crystal & symmetry & theory & result \\
\hline
CoHgC4N4Se3S & P1 & r2SCANh & largest spin moment on one atom 2.560 μB \\
orthorhombic Sr$_2$PdPtAg$_2$Ge$_4$ & C222 & MACE-MPA-0 (machine-learned potential) & volume 21 Å³/atom \\